[vdW-DF2] In(CH3)3/ZrN(100) (clean surface), 0.73 intact molecules per nm² (remark: at best metastable, as a reacted form is lower in r2SCAN+rVV10): shortest bond from adsorbate In to surface N = 2.46 Å